Calculated properties

Compound  Symmetry  Functional  Formation energy [eV per atom]
YScZn₆  P4/mmm  DFT-PBEsol  -0.30
TiZr₃SSe₇  P3m1  r2SCAN+D3(BJ)  -1.53